First-principles data

* Pca2_1 Hf0.5Zr0.5O2 (100) slab in vacuum (6 cation layers), polar axis c, Hf and Zr in alternate planes, 1×2 cell, bare, doped with 1 Si for Hf per 51 Å² cell, dopants in the middle layers: LDA on r2SCAN+rVV10 geometries (remark: not checked against measurements; includes the doped film's leaving its phase) dissolution energy of SiO2 (α-cristobalite) with formation of monoclinic HfO2 0.142 eV per Si
* freestanding (001)-oriented monoclinic HfO2 (P21/c) thin film with a thickness of 6 cation layers, 2×1 cell, bare, doped with 1 Si for Hf per 53 Å² cell, dopants in the middle layers: PBEsol on r2SCAN+rVV10 geometries (remark: not checked against measurements) dissolution energy of SiO2 (α-cristobalite) with formation of monoclinic HfO2 1.483 eV per Si, vacuum-level step change abs(ΔE_vac(doped) − ΔE_vac(undoped)) 0.11 eV
* freestanding (101)-oriented tetragonal ZrO2 (P42/nmc) thin film with a thickness of 6 cation layers, indexed on a 3.6 × 3.6 × 5.2 Å cell, bare, doped with 1 Si for Zr per 45 Å² cell, dopants in the outermost cation layer: LDA on r2SCAN+rVV10 geometries (remark: not checked against measurements) dissolution energy of SiO2 (α-cristobalite) with formation of monoclinic ZrO2 0.721 eV per Si, dopant-induced shift in the vacuum-level step ΔE_vac (dopant side minus far side) 0.72 eV